Computed values

Q: What does LAK ΔSCF on r2SCAN geometries give for a Zn atom (neighbours O at 1.98, 2.02, 2.02 and 2.49 Å; H at 1.71 Å; nearest metal Zn at 3.12 Å; 1.71 Å from the defect) at interstitial H (charge -1; as H on metal; nearest metals Zn at 1.7 Å, In at 1.9 Å, In at 2.8 Å, Zn at 2.8 Å and Zn at 2.9 Å) in amorphous ternary oxide containing indium and zinc in a mole ratio of 1 to 5 (remark: not checked against measurements; a learned potential made the glass; usually not the lowest form at this charge; without the cell's charged background, about 0.2 eV higher per unit of positive charge)?
A: The Zn 2p XPS binding energy shift vs. the mean over Zn atoms in the defect-free film is -0.27 eV.

Q: What does r2SCAN ΔSCF give for a Zn atom (with a share of the trapped electrons; neighbours O at 1.94, 2.04 and 2.06 Å; nearest metal Zn at 2.44 Å; 4.71 Å from the defect) at interstitial H (charge -1; as a hydroxyl; nearest metals Zn at 2.6 Å, In at 2.6 Å, In at 2.9 Å, In at 2.9 Å and In at 3.0 Å) in amorphous In-Ga-Zn oxide (In:Ga:Zn = 2:1:2) (remark: not checked against measurements; a learned potential made the glass; it may ionize in a larger cell; metals trap two of the electrons, and in HSE06 such forms are almost never as stable as charge +1; without the cell's charged background, about 0.2 eV higher per unit of positive charge)?
A: The Zn 2p XPS binding energy shift vs. the mean over Zn atoms in the defect-free film is -0.52 eV.